We ran rev-vdW-DF2 on the TiH(NH₂)Cl adsorbate on the N/Ti-terminated TiN(100) facet and found that its shortest adsorbate-to-substrate Ti–N bond distance is 1.92 Å, its shortest bond from adsorbate Ti to surface Ti is 2.91 Å, its shortest adsorbate-to-substrate Cl–Ti bond distance is 2.72 Å, its shortest adsorbate-to-substrate H–Ti bond distance is 1.92 Å, its shortest adsorbate-to-substrate N–Ti bond distance is 2.25 Å and its length of the Ti–Cl bond in the adsorbed state is 2.32 Å.